| crystal | space group | system | method | remark | result |
|---|---|---|---|---|---|
| Mg-Si co-doped wurtzite AlN with 8.33% Mg and 8.33% Si on the cation sites | - | stress-free, one quasi-random Al40Mg4Si4N48 cell | r2SCAN meta-GGA | - | ε_⊥^S (static, E ⊥ c) 7.96; static dielectric constant along c at fixed strain 9.34 |
| isolated selenium adatom on an unsupported 2H-WS2 monolayer | - | - | HSE06 hybrid DFT | such values missed their lab check | acceptor ionization energy (0/-) 2.70 eV; charge-state transition level (0/-) under the CBM -0.34 eV; absolute (0/-1) transition level (vacuum level = 0) -3.41 eV |
| alpha-quartz silica | #154 | pair made of a substitutional F impurity at the O site and a substitutional P impurity at the Si site, charge +1, spin 1/2, about C1 symmetry, nucleus: F with 1 Si at 1.59 Å, part of the defect, 2.87 Å from the atom with the most spin | r2SCAN on HSE06 geometries | this charge is never the stable one | local spin population from Voronoi analysis 0.002 electrons |
| amorphous multicomponent oxide with In, Ga and Zn cations in a mole ratio of 3:1:1 | - | In atom (neighbours O at 2.07, 2.16, 2.17 and 2.19 Å; H at 1.85 Å; nearest metal In at 3.13 Å; 1.85 Å from the defect) at an O vacancy holding two H (charge 0; as two H on metals; the missing O was bonded to 3 In; nearest metals In at 2.0 Å, In at 2.2 Å, In at 2.5 Å, Zn at 2.6 Å and In at 3.6 Å) | LAK on r2SCAN geometries | such values missed their lab check, which had only other elements; a learned potential made the glass | QCC C_Q for In-115 172 MHz; electric-field-gradient (EFG) asymmetry η 0.89 |
| Ta vacancy (V_Ta) in amorphous Ta2N | - | mean over sites | r2SCAN meta-GGA | not checked against measurements; a learned potential made the glass; sites were chosen for an easy hop of the host's atom | Ta vacancy formation energy, bulk tantalum reference 2.19 eV |
| isolated neutral B–B atom pair | - | lowest electronic state found, relative to the separate atoms | scalar-relativistic MP2 | not checked against measurements | interatomic potential energy U(r) at r = 1.2 Å -0.372 eV; interatomic potential energy U(r) at r = 1.3 Å -2.066 eV |
| Si(NH2)2F-NHSiH3 + H3O⁺ acid hydrolysis reaction in water (Si–N cleavage, silicon nitride cluster model) | - | 2 further explicit waters, etchant at 1 mol/L, associative path | PBE0-D3(BJ)/SMD//B3LYP-D4 | this method missed its lab check; probably overstates the barrier, as another protonated group would leave first; another path, with a much lower barrier, may be taken instead; ωB97M-V's Si-N barriers are far below those from measured etch rates | ΔG‡ at 25 °C (maximum rise in G from the reactants or any prior minimum) 40.5 kJ mol⁻¹; common logarithm of the transition-state theory (TST) rate per bond per second in 1 molar etchant at 25 °C 5.7 |
| the aqueous oxidation of the Ge-Ge bond of Ge(SiH3)2(OH)-GeH3 (a cluster model of SiGe) by HO2⁻ | - | 3 further explicit waters, etchant at 1 mol/L, one-step oxidation | PBE0-D3(BJ)/SMD//B3LYP-D4 | this method missed its lab check; ωB97M-V's barriers for Ge and SiGe are far above those from measured etch rates | ΔG‡ at 25 °C (maximum rise in G from the reactants or any prior minimum) 68.6 kJ mol⁻¹; common logarithm of the transition-state theory (TST) rate per bond per second in 1 molar etchant at 25 °C 0.8 |